β-gallium sesquioxide (C2/m), C atom occupying an O lattice site (C_O), -2 charge state, 4-fold coordinated O site, Cs symmetry by PBEsol at r²SCAN's lattice -> ⟨d(C–Ga)⟩ over 2 Ga neighbors of the defect C 1.894 Å